Calculated properties

compound  symmetry  system  theory  remark  surface energy γ [J m-2]  observed
α-cristobalite SiO2  P41212  (001) surface, 5.2 Å film  MACE-MPA-0 (machine-learned potential)  -  1.90  SiO2 (amorphous): mean surface energy 0.26 J/m² (296 K, total surface energy (enthalpy), heat of solution)
niobium oxide (Nb$_2$O$_5$)  Pmmn  (010) slab, t$_{film}$ = 6.4 Å  LDA  doubtful: it includes the strain energy of another functional's geometry  1.02  -
zirconium niobium nitride (Zr$_2$NbN$_3$)  P-3m1  (10-10) slab, t$_{film}$ = 11.0 Å  SevenNet-0 (machine-learned potential)  -  1.85  -
AlBN$_2$ (11-20) surface  R3m  t$_{film}$ = 5.7 Å  r2SCAN  -  0.86  -
tin hafnium germanide (SnHfGe$_2$)  R3m  (11-20) slab, t$_{film}$ = 8.7 Å  PET-OMAD-S (machine-learned potential)  doubtful: the cells may differ in a second way, such as a distortion that only some of them made, so their differences needn't come from the stated change  -0.31  -
MnP-type PdGe (010) surface  Pnma  t$_{film}$ = 3.6 Å  revPBE  doubtful: it includes the strain energy of another functional's geometry  0.81  -
θ-TaN (11-20) surface  -  t$_{film}$ = 5.9 Å  PET-OMAD-S (machine-learned potential)  -  3.03  -
fluorite-type AuIn$_2$ (110) surface  -  t$_{film}$ = 4.6 Å  PBEsol  -  0.70  -
intermetallic CaGa$_2$ (11-20) surface  P6$_3$/mmc  t$_{film}$ = 4.5 Å  PET-OMat-S (machine-learned potential)  -  0.84  -
CaC$_2$-I (110) surface  -  t$_{film}$ = 10.8 Å  SevenNet-l3i5 (machine-learned potential)  -  0.33  -
manganese vanadium phosphide (MnVP$_2$)  Pmn2$_1$  (010) slab, t$_{film}$ = 10.6 Å  PET-OMat-S (machine-learned potential)  -  2.39  -
Mg4GaBi  R-3m  (11-20) surface, 9.3 Å film  PBE  doubtful: it includes the strain energy of another functional's geometry  0.60  -
hafnium titanium oxide (HfTiO$_4$)  C2/m  (001) slab, t$_{film}$ = 19.4 Å  CHGNet 0.3.0+D3(BJ) (machine-learned potential)  -  0.68  -
Ta2GeTe  Imm2  (010) surface, 7.2 Å film  PBEsol  -  1.96  -
ZrTiO4  P21/m  (010) surface, 5.8 Å film  SevenNet-0 (machine-learned potential)  -  0.34  -
intermetallic NiFe (100) surface  C2/m  t$_{film}$ = 16.2 Å  PBEsol  -  2.32  -